DFT results

r2SCAN gives Ba2GaO3Br (P4/nmm) (at p = 6 GPa) a mh* (harmonic average over directions) of 1.964 m_e.
r2SCAN gives PbZrO3 (Amm2) a mh* (harmonic average over directions) of 0.612 m_e.
LDA gives AgC6F5 (Cmcm) (+3.38% shear, axes [001] and [100]) a mh* (harmonic average over directions) of 1.051 m_e.
r2SCAN predicts that TiGe2O6 (P-31m) has a mh* (harmonic average over directions) of 1.075 m_e, a shear modulus (VRH average) of 146.3 GPa, an isotropic Young's modulus in the Voigt–Reuss–Hill (VRH) scheme of 366.3 GPa, a single-crystal elastic constant C11 of 456.5 GPa and a single-crystal elastic constant C12 of 178.7 GPa.